First-principles data

When an As dangling bond backed by one each of Al, Ga and In, with an S atom added, near the interface of Al₂O₃ on As-terminated In₀.₅Ga₀.₅As(001) (site in In₀.₅Ga₀.₅As, distance to interface 2 = 0.8 Å, lower (001) face with As termination, next to Al₂O₃) is calculated with r2SCAN meta-GGA (remark: one site in one model; the defect moves or rebonds away from this site; the site was built around H, so may be tight; a lower structure may be missing; the passivant also bonds to other atoms; a nearby site is lower; a lower state of another sort isn't counted; not checked against measurements), the passivation reaction energy (negative if exothermic) exchanging atoms with orthorhombic S8 (Fermi level at mid-gap of In0.5Ga0.5As) is -0.61 eV and the passivation reaction energy (negative if exothermic) from H2S, releasing H2 (Fermi level at mid-gap of In0.5Ga0.5As) is -0.33 eV.
When O-deficient site (V_O) with added S close to the a-Al₂O₃/a-In₃GaZn₂O₈ interface (depth in a-In₃GaZn₂O₈ = 0.4 Å, relative to interface 1) is calculated with HISS (remark: one site in one model; a lower structure may be missing; the passivant doesn't stay bonded at the defect; includes a wider rearrangement of the stack; an unsure charge correction; its depth differs with its charge; not checked against measurements), the passivation reaction energy with bulk orthorhombic S₈ as atom reservoir (exothermic if negative), Fermi level at midgap of amorphous In₃GaZn₂O₈ is -2.99 eV and the ΔE for passivation by H₂S with H₂ released, negative if exothermic, EF at mid-gap of a-In₃GaZn₂O₈ is -2.50 eV.